Computed values

We ran rev-vdW-DF2 on the reaction Ta(N(CH3)2)3(NH)* + H* → Ta(N(CH3)2)2(NH)* + HN(CH3)2* on N-terminated ε-TaN(10-11) (remark: the saddle is only one stage's, and another may be higher; a much lower path may exist; DFT didn't follow the whole path) and found that its Ta-N distance in the transition state (breaking bond) is 2.28 Å, its N-H distance in the transition state (forming bond) is 1.45 Å, its magnitude of the transition state's imaginary frequency (rigid slab) is 1065 cm-1, its net Bader charge on the adsorbate in the transition state is -0.23 e and its zero-point correction to the forward barrier is -0.03 eV.